amorphous oxide with a metal composition of In:Ga:Zn = 1:4:1, O atom (bonded to 2 Ga and 2 Zn; 2.46 Å from the defect) at an O vacancy holding two H (charge 0; as two H on metals; the missing O was bonded to 3 Ga and 1 Zn; nearest metals Ga at 1.7 Å, Ga at 2.0 Å, Ga at 2.4 Å, Zn at 2.7 Å and Ga at 3.5 Å)
functional: HSE06 on r2SCAN geometries
remark: such values missed their lab check; a learned potential made the glass
quadrupole coupling C_Q of ¹⁷O: -3.18 MHz

amorphous In-Zn oxide (In:Zn = 2:1), O atom (bonded to 4 In; 3.63 Å from the defect) at interstitial H (charge +1; as a hydroxyl; nearest metals Zn at 2.4 Å, In at 2.6 Å, Zn at 2.8 Å, In at 2.9 Å and In at 2.9 Å)
functional: LAK on r2SCAN geometries
remark: such values missed their lab check; a learned potential made the glass
quadrupole coupling C_Q of ¹⁷O: -2.48 MHz

amorphous oxide of In and Zn in the atomic ratio 1:2, O atom (bonded to 1 In and 2 Zn; 3.57 Å from the defect) at an O vacancy (charge 0; the missing O was bonded to 2 In and 2 Zn; nearest metals In at 1.8 Å, Zn at 1.8 Å, Zn at 2.5 Å, In at 2.7 Å and Zn at 3.1 Å)
functional: DFT (r2SCAN)
remark: such values missed their lab check; a learned potential made the glass
quadrupole coupling C_Q of ¹⁷O: 3.13 MHz
field-gradient asymmetry η: 0.34

amorphous In-Zn oxide (In:Zn = 1:3), O atom (neighbours Zn at 1.90 Å (which has 3 O), Zn at 2.01 Å (4 O), Zn at 2.02 Å (4 O), Zn at 2.04 Å (4 O); 2.41 Å from the defect) at an O vacancy (charge +2; the missing O was bonded to 4 Zn; nearest metals Zn at 1.9 Å, Zn at 2.1 Å, Zn at 2.4 Å, Zn at 2.9 Å and Zn at 2.9 Å)
functional: DFT (r2SCAN)
remark: such values missed their lab check; a learned potential made the glass
quadrupole coupling C_Q of ¹⁷O: -2.52 MHz
field-gradient asymmetry η: 0.57

amorphous oxide with a metal composition of In:Ga:Zn = 3:1:1, O atom (bonded to 3 In and 1 Ga; 3.76 Å from the defect) at interstitial H (charge -1; as H on metal; nearest metals In at 1.8 Å, In at 2.0 Å, Ga at 3.2 Å, Zn at 3.3 Å and Ga at 3.5 Å)
functional: HSE06 on r2SCAN geometries
remark: such values missed their lab check; a learned potential made the glass; usually not the lowest form at this charge
quadrupole coupling C_Q of ¹⁷O: -2.58 MHz

amorphous In-Ga-Zn oxide (In:Ga:Zn = 3:2:1), O atom (bonded to 1 In, 1 Ga and 2 Zn; to 1 Ga and 2 Zn without the defect; 3.84 Å from the defect) at interstitial H (charge +1; as a hydroxyl; nearest metals Ga at 2.4 Å, Zn at 2.4 Å, Zn at 2.6 Å, In at 2.6 Å and In at 2.7 Å)
functional: DFT (r2SCAN)
remark: such values missed their lab check; a learned potential made the glass
quadrupole coupling C_Q of ¹⁷O: -3.89 MHz
field-gradient asymmetry η: 0.87

amorphous oxide of In and Ga in the atomic ratio 1:5, O atom (bonded to 3 Ga; 2.77 Å from the defect) at an O vacancy (charge 0; the missing O was bonded to 3 Ga; nearest metals Ga at 1.5 Å, Ga at 1.7 Å, Ga at 1.9 Å, Ga at 3.6 Å and Ga at 3.6 Å)
functional: DFT (r2SCAN)
remark: such values missed their lab check; a learned potential made the glass; the sign means little, as η is near 1
quadrupole coupling C_Q of ¹⁷O: 4.47 MHz
field-gradient asymmetry η: 0.92

amorphous Ga-Zn oxide (Ga:Zn = 2:1), O atom (bonded to 2 Ga and 1 Zn; 2.66 Å from the defect) at an O vacancy with one H 3.6 Å away (charge -1; as H on metal; the missing O was bonded to 2 Ga and 1 Zn; the metals nearest to the vacant site are Ga at 1.5 Å, Ga at 1.6 Å, Zn at 2.1 Å, Ga at 3.2 Å and Ga at 3.2 Å)
functional: LAK on r2SCAN geometries
remark: such values missed their lab check; a learned potential made the glass; metals trap two of the electrons; includes a lasting rearrangement of the glass
quadrupole coupling C_Q of ¹⁷O: 4.18 MHz